First-principles data

According to WC, Zr$_{3}$Ti$_{3}$Zn$_{2}$Si (P-62m) has a formation energy of -0.39 eV per atom.
According to hybrid DFT (HSE06), HfW$_{4}$VN$_{6}$ (P3m1) (remark: not the ground state; doubtful: it includes the strain energy of another functional's geometry) has a formation energy of -0.22 eV per atom.
According to PET-OMAD-S (machine-learned potential), Hf6PtAl2 (P-62m) has a formation energy of -0.47 eV per atom.
At the TM level, yavapaiite-type BaGeP$_{2}$O$_{8}$ (C2/m) shows a formation energy of -2.45 eV per atom.
At the DFT (PBEsol) level, KRhSe2 (R-3m) shows a formation energy of -0.73 eV per atom.
At the r2SCAN+SOC level, Ag$_{2}$RbPS$_{4}$ (I-42m) shows a formation energy of -0.61 eV per atom.
At the optB88-vdW level, ordered Cs$_{0.5}$Li$_{0.5}$H (R3m) shows a formation energy of -0.14 eV per atom.
At the SevenNet-l3i5 (machine-learned potential) level, SrGeSeO$_{6}$ (P312) shows a formation energy of -1.60 eV per atom.
At the hybrid DFT (HSE06) level, Y$_{4}$Co$_{2}$Pt$_{2}$BC (I4/mmm) shows a formation energy of -0.52 eV per atom.
At the DFT (r2SCAN) level, Gd$_{2}$In (P6$_{3}$/mmc) shows a formation energy of -0.48 eV per atom.
According to DFT (LDA), ZrNbSn (I4/mmm) has a formation energy of -0.46 eV per atom.
At the hybrid DFT (HSE06) level, CoAl4As4Se (R3m) shows a formation energy of -0.65 eV per atom.